Zr(cyclo[CCHCHCHCH])Cp adsorbed on Si-terminated ZrSi2(021) (axes c < a < b) | rev-vdW-DF2 | shortest bond from adsorbate Zr to surface Si: 2.71 Å | shortest bond from adsorbate Zr to surface Zr: 3.20 Å | shortest bond from adsorbate C to surface Si: 1.95 Å | shortest bond from adsorbate C to surface Zr: 2.56 Å | longest Zr-C bond length within the adsorbate: 2.70 Å | longest C-C bond length within the adsorbate: 1.45 Å